DFT results

compound; symmetry; case; functional; remark; electron affinity χ [eV]
(010) monoclinic potassium thorium oxide K₄ThO₄ surface; C2/m; 3.7 Å film; DFT (r2SCAN); -; 0.99
KBa2BiO5; Immm; (010) surface, 12.9 Å film; HISS+SOC; -; 3.09
ScCuO2; -; (11-20) film, about 10 Å thick, with In for the outermost Sc; hybrid DFT (HSE06); -; 2.95
GeS; -; Al substituting for Ge in a sheet, 1 in 16; DFT-PBEsol; doubtful; 4.25
monoclinic CoSeBr; C2/m; isolated sheet, 1 layer; r2SCAN+rVV10; -; 4.61
MgZnTe2; -; (110) film, about 11 Å thick, with S for the outermost Te; DFT-PBEsol; -; 3.95
HCdOF; -; (010) slab, about 11 Å thick (on the ordered crystal's own axes); PBEsol+D3(BJ); -; 4.78
(100) monoclinic yttrium scandium nitride YSc₂N₃ surface; P2₁/m; 16.9 Å film; mTASK; -; 0.65